Calculated properties

interstitial H defect in the near-interface region of model 2 of the SiO2/Si(001) stack, 0.1 Å into the Si from interface 1, bonded to 2 Si at charge +1, bonded to 1 Si at charge -1; HSE06 (remark: one site in one model; its rebonding leaves an atom further out short of a bond); net spin magnetic moment in charge state -1: 0.00 μB; H–Si bond length, the shortest bond of the H atom, in charge state -1: 1.536 Å; IAO partial charge on H (charge state -1): -0.19 e
amorphous InGaZnO4 with 6.9 OH per nm², surface O atom (bonded to H and In, and to Al of the adsorbate; 0.3 Å above the adsorbate-free surface's top heavy atom) beside the adsorbed product of the step O-AlEt2* + H2O → O-AlEt(OH)* + C2H6 (earlier: AlEt3 monomer binds at O-H and loses Et as C2H6), coverage 0.86 per nm²; r2SCAN ΔSCF on r2SCAN+rVV10 geometries (remark: its lab check passed, but had no case like this; one small patch, and a learned potential made the glass; the surface is metastable, as it has a lower form; the product may have lower forms); O 1s core ionization energy (relative to the vacuum level of the surface with no adsorbate, calibrated using one experimental peak): 536.95 eV; O 1s BE shift from the substrate signal: 2.41 eV; initial-state component of the O 1s binding energy shift with respect to the substrate line: 0.63 eV; final-state term of ΔEB(O 1s) relative to the substrate peak: 1.78 eV